crystal  theory  remark  energy barrier for migration along [1-10] of the pair formed by Zn on a Cu site and a Cu vacancy [eV]  energy barrier for migration along [11-2] of the pair formed by Zn on a Cu site and a Cu vacancy [eV]
Zn diffusion along the Σ3(111)[1-10] symmetric tilt GB in fcc Cu  r²SCAN  this method missed its lab check  0.78  0.78